First-principles data

rhombohedral HfHSBr in R3m / r²SCAN+rVV10 shifted to the HSE06 gap / ordinary index no at 589 nm (E ⊥ c): 2.79 / index of refraction for c-polarized light (589 nm): 2.53
hexagonal IrFe3Ti2 in P63/mmc / DFT-r2SCAN / average Bader charge of Ti: 1.37 e / average Bader charge of Fe: -0.27 e / average Bader charge of Ir: -1.92 e
tetragonal InRh2La in P4/mmm / DFT-r2SCAN / DOS at the Fermi level: 0.23 per eV per atom
monoclinic GaAu2Sr2 in C2/m / DFT-r2SCAN / position of the reflectivity dip: 470 nm / reflectivity at the bottom of the spectral dip: 44 %